Simulation summary

Compound, Symmetry, Theory, Formation energy [eV/atom]
NiAu2, I4/mmm, AM05, 0.04